Sr2Pd6P (No. 12) by DFT (r2SCAN) => absorption cross section per particle volume (C_abs/V) for a small sphere immersed in water, 400 to 700 nm 20 μm²/μm³, absorption cross section per particle volume (C_abs/V) for a small sphere immersed in water, 700 to 1350 nm 7.4 μm²/μm³
LaAl2 (Imma) by DFT (r2SCAN) => absorption cross section per particle volume (C_abs/V) for a small sphere immersed in water, 400 to 700 nm 12 μm²/μm³, absorption cross section per particle volume (C_abs/V) for a small sphere immersed in water, 700 to 1350 nm 4.3 μm²/μm³
La3Ru2Ge7 (No. 65) by DFT (r2SCAN) => absorption cross section per particle volume (C_abs/V) for a small sphere immersed in water, 400 to 700 nm 15 μm²/μm³, absorption cross section per particle volume (C_abs/V) for a small sphere immersed in water, 700 to 1350 nm 5.9 μm²/μm³
Pt2Cu (No. 63) by DFT (r2SCAN) => absorption cross section per particle volume (C_abs/V) for a small sphere immersed in water, 400 to 700 nm 13 μm²/μm³, absorption cross section per particle volume (C_abs/V) for a small sphere immersed in water, 700 to 1350 nm 2.6 μm²/μm³